Calculated properties

At the r2SCAN level, Cd2S7Zn5 (space group R3m) shows a calculated lowest direct band-gap energy E_dir of 1.964 eV.

According to HSE06, ordered Mg0.875Cd0.125O (space group Pmmm) has a calculated lowest direct band-gap energy E_dir of 5.224 eV.